LaTiBiO6 [P312], on the lattice of LaZrBiO6
functional: DFT (r2SCAN)
remark: without LO-TO splitting
top optical phonon: 598 cm⁻¹